According to r2SCAN, hexagonal CoIn8 [P-62m] has a density of 7.69 g/cm³, a cohesive energy of 2.62 eV/atom and a states at Fermi level of 0.39 per eV per atom.
According to HSE06, Cu2HgGeSeS3 [Pmn21] has a theoretical least direct gap of 0.97 eV and a theoretical band gap with spin-orbit coupling of 0.97 eV.
At the r2SCAN level, orthorhombic Tl5Pb [Cmmm] shows a net moment of 0.0 μB/atom.
According to r2SCAN, the (100) cubic Ga26SnN27 surface [Fm-3m] has a surface energy of 0.6 J/m2.